Simulation summary

r2SCAN on HSE06 geometries gives the Ge$_\text{Al}$-Mg$_\text{Al}$ associate in α-aluminum oxide in R$\bar{3}$c (charge -1, spin 1/2, about C3 symmetry, nucleus: Al with 6 O at 1.83 to 1.99 Å, 2.83 Å from the atom with the most spin, mean of 3 alike) (remark: this charge is never the stable one) an e²qQ/h of ²⁷Al of 2.90 MHz and an integrated spin magnetization in the atom's Voronoi volume of -0.001 electrons.